Computed values

1. tetragonal Ag1 Cu1 Ge2 Sr1 (I-4m2): optB86b-vdW D(E) averaged from about 0.4 eV below to about 0.4 eV above EF 0.331 states/eV per atom
2. (110) orthorhombic Al2 B2 Fe3 surface (Cmmm), thickness t = 5.7 Å: HISS net magnetization 0.93 μB per atom
3. MnAu5Cu6 (Immm): PBEsol formation enthalpy -0.03 eV per atom
4. (100) tetragonal Ni1 Ru1 Sc1 Si2 surface (I-4m2), thickness t = 5.8 Å: HSE06 D(E) averaged from about 0.2 eV below to about 0.2 eV above EF 0.459 states/eV per atom
5. ScPd5Ag2 (I4/mmm), (100) surface, 9.9 Å film: r2SCAN+D3(BJ) work function φ 4.52 eV
6. cubic Ir7 Ru1 (Fm-3m), substitutional manganese on the iridium site (Mn_Ir) (next to 12 Ir), 1 of 28 replaced: r2SCAN+rVV10 substitution energy E_sub -0.87 eV
7. (001) monoclinic K1 O6 Sc1 Ti2 surface (C2/c), thickness t = 5.9 Å: HSE06 calculated VBM–CBM gap 5.26 eV
8. (110) orthorhombic zinc orthostannate surface (Cmmm), thickness t = 4.8 Å: LDA calculated min. direct gap 1.973 eV
9. BiB2O4F (P32), Zn substituting for B (next to 1 F and 3 O), 1 in 6: r2SCAN total spin magnetic moment of the cell 1 μ_B, largest on-site spin moment 0.422 μ_B
10. GaAl4N5 (I-4), (100) surface, 10.4 Å film: TASK calculated VBM–CBM gap 1.80 eV
11. orthorhombic Bi2 Ti1 (Fddd): HSE06 (remark: doubtful: it includes the strain energy of another functional's geometry) formation enthalpy -0.20 eV per atom
12. O3-nickel dioxide: rVV10 electron effective mass 0.82 mₑ
13. trigonal Bi1 K3 Nb2 O9 (P-3m1), neutral potassium-site vacancy (V_K) (site 2 of 2), simulation box of 30 atoms: r2SCAN (remark: doubtful: the moment doesn't fit the electron count, so bands are partly filled on this k-mesh) total spin magnetic moment of the cell 0.505 μ_B, largest on-site spin moment 0.084 μ_B
14. rhombohedral Fe2 La3 O14 Sb3 (R-3m): r2SCAN net magnetization 0.36 μB per atom
15. orthorhombic Ba2 Mn1 S3 (Pnma), substitutional aluminum on the manganese site (Al_Mn), 25% Al substitution: HSE06 (remark: not the ground state; doubtful: the moment doesn't fit the electron count, so bands are partly filled on this k-mesh) calculated largest gap near EF 1.891 eV, calculated occupied-unoccupied gap 0.000 eV, total spin magnetic moment of the cell 15 μ_B, largest on-site spin moment 4.422 μ_B
16. monoclinic Li2 Pb1 S2 Se2 Sn1 (C2), substitutional antimony on the sulfur site (Sb_S), 1 of 8 replaced: r2SCAN a-axis lattice constant 10.93 Å, lattice constant b 6.836 Å, lattice parameter c 6.776 Å, average distance from the dopant site to its 3 nearest neighbors 3.023 Å, relative variation of the volume per atom 2.424 %
17. cubic Al1 O1 Sr3 (Pm-3m), substitutional chlorine on the oxygen site (Cl_O), 1 of 8 replaced: r2SCAN D(E) averaged from about 0.4 eV below to about 0.4 eV above EF 0.608 states/eV per atom
18. rhombohedral Ag2 Al4 Ga1 (R-3m): PBEsol formation enthalpy -0.05 eV per atom
19. (10-10) hexagonal Mg6 Sr2 Zn3 surface (P-62m), thickness t = 7.4 Å: r2SCAN+D3(BJ)-ATM (remark: doubtful: it includes the strain energy of another functional's geometry) surface energy per unit area 0.81 J/m2
20. monoclinic Cd2 O6 W1 Zn1 (P21/c): HLE16 calculated min. direct gap 2.882 eV
21. tetragonal Au1 Br4 K2 (P4/mmm): r2SCAN a-axis lattice constant 7.491 Å, lattice parameter c 4.272 Å
22. rhombohedral In3 Pd4 (R-3): r2SCAN+SOC D(E) averaged from about 0.4 eV below to about 0.4 eV above EF 0.354 states/eV per atom
23. PtAu5Sn6Sb6 (P1), far pair: PBEsol (remark: doubtful) D(E) averaged from about 0.4 eV below to about 0.4 eV above EF 0.494 states/eV per atom, energy change ΔE on forming the pair from isolated defects 0.025 eV
24. monoclinic Be1 O6 V2 (C2), substitutional nitrogen on the oxygen site (N_O) (site 3 of 3), 4.17% N substitution: DSH calculated largest gap near EF 3.767 eV, calculated occupied-unoccupied gap 3.767 eV, total spin magnetic moment of the cell 1 μ_B, largest on-site spin moment 0.744 μ_B